DFT results

LAK on r²SCAN geometries run on amorphous form of InGaZnO4, O atom (bonded to 3 In and 1 Zn; 3.36 Å from the defect) at an O vacancy (charge +2; the missing O was bonded to 2 In and 2 Zn; nearest metals Zn at 2.2 Å, In at 2.4 Å, In at 2.4 Å, Ga at 3.0 Å and Zn at 3.5 Å) (remark: such values missed their lab check; a learned potential made the glass; includes a lasting rearrangement of the glass) finished: electric quadrupole coupling constant C_Q of the O-17 nucleus = 1.93 MHz
ωB97X-D3(BJ) run on gaseous As(OMe)3⁺, doublet, cation of: trimethoxyarsine finished: ZPVE = 3.463 eV